According to r²SCAN, with a whole hole, cubic perovskite MoBaO3 [Pm-3m, #221] (element: O, hole: whole) (remark: may be 1 to 2 eV off in a magnet with no gap) has a first inflection of the O K edge with a whole hole of 530.0 eV, a first peak of the O K edge with a whole hole of 530.6 eV and a tallest peak of the O K edge with a whole hole of 535.5 eV.

According to r²SCAN, with a whole hole, Sr2RhO4 (distrontium rhodate) [I4/mmm, #139] (element: O, hole: whole) (remark: may be 1 to 2 eV off in a magnet with no gap) has a first inflection of the O K edge with a whole hole of 529.3 eV, a first peak of the O K edge with a whole hole of 530.5 eV and a tallest peak of the O K edge with a whole hole of 536.0 eV.

According to r²SCAN, with a whole hole, Sc2IrO6 [P321] (element: O, hole: whole) has a first inflection of the O K edge with a whole hole of 528.3 eV, a first peak of the O K edge with a whole hole of 528.7 eV, a cross-section at the first peak of the O K edge with a whole hole of 0.289 Mb and a tallest peak of the O K edge with a whole hole of 532.4 eV.